formula & symmetry & case & observed & theory & remark & result \\
\hline
Bi2Sb2Se3Te3 & C2/m & sheet, 1 layer & - & PBE+D3(BJ) & - & cleavage energy 0.44 J/m² \\
Si7C & C2/m & neutral Si vacancy (site 1 of 7), 32-atom cell & - & PBE & - & mean density of states in a window of roughly ±0.4 eV centred on E$_{F}$ 0.146 states/eV per atom \\
TlIn$_{3}$N$_{4}$ & P3m1 & mercury substitutional on indium (site 2 of 3), substitution level 1/12 & - & HSE06 & doubtful: the step to a band edge, which was taken from another method's bands, may not hold here & computed HOMO-LUMO gap 0.000 eV \\
K & - & (111) film, about 12 Å thick, with Cs for the outermost K & - & r2SCAN+D3(BJ) & - & workfunction 1.73 eV \\
Sr$_{2}$PdO$_{3}$ & Immm & (001) surface plane, 12.7-Å-thick slab & - & PBE & doubtful: it includes the strain energy of another functional's geometry & surface energy 0.59 J/m² \\
GeBi$_{2}$Te$_{4}$ & R3m & freestanding sheet, 2 ML & bulk GeBi2Te4 (R-3m): band gap = 0.23 eV & rSCAN & doubtful: so small a gap may close between the k-points & computed band-gap energy 0.04 eV \\
Al2AsP & P3m1 & Zn substituting for Al (site 5 of 6), 1 in 18 & - & LDA & - & substitution energy 1.22 eV \\
FeCo2O4 & Fd-3m & - & - & PET-OMat-S (machine-learned potential) & - & compression modulus 202 GPa \\